Simulation summary

formula & case & method & remark & shortest bond from adsorbate H to surface Zn [angstrom] & maximum change in B–H bond length upon adsorption [angstrom] \\
\hline
B2H6 on the unhydroxylated clean wz-ZnO(10-10) surface & adsorbed as the whole molecule, 0.75 per square nanometre & r²SCAN+rVV10 & at best metastable, as a reacted form is lower in r2SCAN+rVV10 & 1.99 & 0.020 \\